Relaxed structures from a DFT study of an interstitial O2 molecule in amorphous In-Zn oxide (In:Zn = 1:1)

They can include metastable forms and reference structures, such as a clean host or a free molecule. Learned potentials proposed many of the starting structures, and made any amorphous part.

A periodic cell (In36O92Zn36, net moment 2 μB), relaxed in r2SCAN:
164
Lattice="12.7562 0 0 0 12.7562 0 0 0 12.7562" pbc="T T T"
O 0.493 7.206 0.125
In 8.962 0.972 0.305
In 4.708 7.631 0.274
O 10.893 12.34 0.29
In 8.504 6.077 0.354
O 6.821 1.673 0.549
O 6.009 4.967 0.53
O 2.046 3.776 0.569
O 3.919 11.117 0.699
O 3.438 1.044 0.88
Zn 3.971 4.287 0.941
O 6.971 7.407 0.911
In 5.457 12.73 0.915
In 10.771 4.196 1.127
In 11.106 10.364 1.079
In 2.027 12.218 1.12
O 10.42 2.165 1.231
O 3.523 6.12 1.163
O 10.516 6.333 1.171
O 9.197 9.512 1.24
O 0.587 10.51 1.222
O 6.629 10.903 1.191
Zn 11.772 0.76 1.561
O 8.212 4.44 1.658
O 0.806 1.265 1.928
Zn 6.84 3.061 1.918
O 8.656 0.293 2.198
Zn 4.988 10.198 2.201
In 0 6.803 2.253
O 4.818 8.262 2.289
O 4.915 3.341 2.384
O 12.603 4.684 2.4
O 11.759 8.613 2.43
In 1.467 3.365 2.515
In 8.252 11.081 2.592
Zn 3.896 1.712 2.703
O 1.713 7.905 2.859
O 5.054 0.229 3.064
In 6.694 7.473 3.096
In 0.906 9.759 3.147
In 3.413 6.827 3.191
O 10.33 10.705 3.185
In 9.791 8.61 3.265
O 1.983 11.688 3.332
In 9.691 1.675 3.419
O 10.3 3.73 3.404
O 8.723 6.813 3.434
Zn 8.68 4.85 3.452
O 7.667 9.291 3.53
O 11.462 0.428 3.601
O 7.542 2.344 3.618
O 2.569 4.78 3.866
O 5.28 6.02 3.931
Zn 6.64 0.608 4.047
O 2.448 2.013 3.956
In 0.752 0.704 4.081
Zn 4.599 4.19 4.084
O 4.872 10.345 4.104
Zn 3.754 11.828 4.35
In 11.838 4.538 4.502
O 12.657 6.466 4.543
O 7.676 11.829 4.553
Zn 11.233 11.455 4.689
O 0.139 2.757 5.046
O 12.665 9.759 4.952
O 8.277 4.889 5.334
In 6.595 9.982 5.252
Zn 8.821 6.789 5.488
O 6.777 7.772 5.539
O 10.046 8.361 5.478
O 9.49 1.622 5.596
In 7.693 2.933 5.609
O 3.277 7.466 5.58
Zn 11.932 7.998 5.577
In 2.25 3.386 5.702
O 4.415 3.309 5.78
Zn 1.569 6.61 5.773
Zn 5.085 6.629 5.793
O 0.475 12.399 5.908
O 6.691 1.104 6.084
O 3.647 12.695 6.109
Zn 11.26 2.296 6.246
Zn 4.78 1.512 6.322
Zn 1.058 10.467 6.269
In 8.53 12.514 6.407
O 11.011 4.293 6.486
O 10.455 11.48 6.473
O 1.6 5.014 6.869
O 8.016 10.461 6.868
Zn 1.94 0.362 6.977
Zn 3.787 8.731 7.038
Zn 9.758 9.62 7.004
O 5.32 9.998 6.981
O 12.683 7.15 7.219
Zn 7.233 7.16 7.333
O 2.643 10.324 7.279
O 2.054 2.243 7.536
Zn 9.275 4.502 7.512
Zn 12.387 5.213 7.484
O 7.45 3.436 7.587
O 5.547 6.245 7.626
O 9.048 6.433 7.574
O 11.47 1.358 7.895
In 11.895 12.003 7.931
O 12.736 10.078 7.971
In 4.359 11.616 7.983
O 4.908 0.991 8.316
Zn 6.849 10.009 8.291
Zn 6.809 1.672 8.397
O 8.276 0.369 8.498
In 5.972 4.491 8.613
O 1.035 12.68 8.72
Zn 2.029 4.727 8.758
In 12.114 8.23 8.891
O 7.375 8.316 8.935
O 10.17 9.035 8.903
Zn 3.551 2.177 8.964
O 3.927 4.093 9.029
O 3.972 8.235 8.963
Zn 1.71 10.231 9.008
In 0.44 2.028 9.08
O 0.089 4.119 9.06
O 9.709 3.512 9.237
In 9.991 1.329 9.491
O 5.884 11.111 9.48
In 9.081 7.17 9.588
O 7.29 5.738 9.849
In 5.76 7.461 9.843
O 3.197 11.241 9.862
O 10.964 12.034 9.868
O 6.588 2.884 10.02
O 11.172 6.568 10.048
O 1.01 8.723 10.142
O 2.233 1.865 10.413
In 2.732 7.516 10.429
In 7.381 12.223 10.415
Zn 2.055 12.672 10.444
Zn 8.177 3.952 10.499
In 11.251 4.212 10.519
Zn 10.232 10.317 10.497
O 2.052 5.552 10.591
O 11.738 1.901 10.681
Zn 3.874 4.686 10.906
O 8.623 1.044 11.084
O 4.551 6.484 11.203
O 8.478 10.662 11.217
Zn 11.995 0.015 11.444
In 4.533 10.654 11.373
Zn 5.869 2.057 11.608
O 5.796 8.95 11.616
O 5.594 12.715 11.553
O 9.035 7.608 11.672
O 9.414 4.531 11.863
O 11.535 9.376 11.91
O 1.036 12.122 11.948
O 4.375 3.256 12.026
O 3.04 8.88 12.036
O 6.461 4.837 12.142
In 11.218 7.188 12.109
Zn 2.694 2.223 12.26
O 12.11 4.723 12.285
In 0.96 9.278 12.282
Zn 1.182 5.305 12.377
In 7.704 9.251 12.575

A periodic cell (In36O92Zn36, net moment 2 μB), relaxed in HSE06:
164
Lattice="12.7562 0 0 0 12.7562 0 0 0 12.7562" pbc="T T T"
O 0.459 7.151 0.147
In 4.69 7.656 0.245
In 8.943 0.98 0.318
O 10.893 12.325 0.312
In 8.529 6.075 0.373
O 5.998 5.039 0.452
O 6.81 1.679 0.563
O 2.028 3.775 0.601
O 3.932 11.126 0.676
O 3.442 1.042 0.892
O 6.995 7.411 0.887
In 5.457 12.741 0.917
Zn 3.932 4.29 0.976
In 10.793 4.174 1.097
In 11.111 10.356 1.078
In 2.036 12.218 1.12
O 10.404 2.163 1.222
O 3.56 6.147 1.174
O 10.527 6.295 1.153
O 9.199 9.528 1.247
O 0.611 10.476 1.196
O 6.65 10.939 1.204
Zn 11.754 0.755 1.581
O 8.139 4.477 1.673
Zn 6.821 3.06 1.948
O 0.789 1.269 1.951
O 8.669 0.291 2.204
O 4.863 8.298 2.244
Zn 5.026 10.23 2.201
In -0.001 6.787 2.273
O 4.895 3.374 2.412
O 12.593 4.676 2.404
O 11.758 8.595 2.418
In 1.43 3.359 2.526
In 8.273 11.082 2.599
Zn 3.906 1.722 2.705
O 1.709 7.893 2.88
In 6.733 7.486 3.043
O 5.061 0.239 3.065
In 3.482 6.915 3.145
In 0.897 9.749 3.136
O 10.353 10.7 3.189
In 9.813 8.626 3.296
O 1.978 11.68 3.309
In 9.687 1.674 3.425
O 10.297 3.717 3.382
Zn 8.694 4.862 3.449
O 8.74 6.83 3.422
O 7.676 9.294 3.532
O 11.455 0.437 3.617
O 7.552 2.341 3.633
O 2.429 2.054 3.93
O 2.523 4.874 3.945
O 5.316 6.055 3.89
Zn 6.656 0.599 4.051
In 0.752 0.701 4.069
Zn 4.555 4.247 4.1
O 4.895 10.353 4.105
Zn 3.755 11.819 4.352
In 11.812 4.51 4.501
O 12.645 6.425 4.531
O 7.694 11.822 4.56
Zn 11.242 11.459 4.707
O 12.693 9.73 4.945
O 0.138 2.748 5.035
O 8.322 4.877 5.346
In 6.607 9.978 5.255
Zn 1.731 6.358 5.438
Zn 8.798 6.817 5.484
O 3.33 7.463 5.521
O 10.08 8.354 5.474
O 9.489 1.611 5.597
In 7.716 2.926 5.614
O 6.835 7.781 5.568
Zn 11.98 7.958 5.619
In 2.232 3.338 5.726
O 4.374 3.283 5.754
Zn 5.136 6.66 5.76
O 0.482 12.397 5.883
O 6.7 1.107 6.082
O 3.636 12.686 6.113
Zn 4.786 1.499 6.319
Zn 11.262 2.278 6.261
Zn 1.033 10.464 6.292
In 8.533 12.51 6.417
O 11.025 4.27 6.478
O 10.46 11.486 6.493
O 1.598 5.009 6.835
O 8.017 10.466 6.87
Zn 1.925 0.343 6.988
Zn 3.764 8.724 7.02
Zn 9.761 9.612 6.998
O 5.312 10 6.972
O 12.571 7.143 7.289
O 2.637 10.322 7.295
Zn 7.228 7.139 7.376
O 2.035 2.226 7.544
Zn 9.282 4.523 7.484
Zn 12.401 5.229 7.463
O 7.426 3.441 7.575
O 5.543 6.226 7.601
O 9.045 6.447 7.598
O 11.47 1.343 7.91
O 12.728 10.088 7.999
In 4.355 11.607 7.982
In 11.881 11.998 7.969
O 4.897 0.983 8.308
Zn 6.836 10.003 8.281
Zn 6.803 1.676 8.395
O 8.279 0.379 8.505
In 5.965 4.494 8.607
Zn 2.026 4.734 8.733
O 1.021 12.68 8.734
In 12.098 8.235 8.927
O 10.165 9.039 8.925
Zn 3.546 2.18 8.96
O 0.089 4.115 9.049
O 3.928 4.096 9.019
O 3.968 8.209 8.95
O 7.359 8.322 8.962
Zn 1.709 10.226 9.024
In 0.434 2.03 9.096
O 9.713 3.517 9.223
In 9.986 1.336 9.499
O 5.889 11.132 9.469
In 9.075 7.185 9.6
O 7.269 5.747 9.832
In 5.749 7.466 9.844
O 3.2 11.244 9.881
O 10.959 12.038 9.891
O 6.586 2.89 10.02
O 11.15 6.571 10.096
O 1.004 8.715 10.163
O 2.234 1.881 10.409
In 2.734 7.515 10.413
In 7.388 12.22 10.418
Zn 8.186 3.977 10.46
In 11.243 4.226 10.497
Zn 10.217 10.325 10.503
Zn 2.051 12.68 10.453
O 2.049 5.565 10.579
O 11.72 1.912 10.664
Zn 3.856 4.686 10.895
O 8.635 1.015 11.1
O 4.555 6.488 11.194
O 8.458 10.652 11.217
In 4.56 10.689 11.368
Zn 11.98 0.048 11.468
Zn 5.859 2.071 11.613
O 5.785 8.974 11.626
O 5.616 12.713 11.56
O 9.024 7.609 11.68
O 9.4 4.541 11.864
O 11.544 9.354 11.934
O 4.362 3.276 12.041
O 3.021 8.837 12.044
O 1.041 12.281 11.999
O 6.454 4.811 12.125
In 11.188 7.202 12.123
Zn 2.687 2.226 12.273
O 12.117 4.629 12.268
Zn 1.156 5.269 12.349
In 0.957 9.174 12.323
In 7.71 9.251 12.581
